{"compound": "Ta3Sb2", "space_group": "R-3m", "method": "r2SCAN+SOC", "density of states within about 0.2 eV of the Fermi level [states/eV per atom]": 0.470}
{"compound": "Al4 As3 Sb1", "space_group": "R3m", "method": "AM05", "remark": "doubtful: it includes the strain energy of another functional's geometry", "energy of formation [eV per atom]": -0.30}
{"compound": "RbNaCdSnS4", "space_group": "I-4", "method": "HSE06", "volume [Å³ per atom]": 28.1}
{"compound": "C1 Cu1 La2 Pt1", "space_group": "P4/mmm", "method": "HSE06", "energy of formation [eV per atom]": -0.42}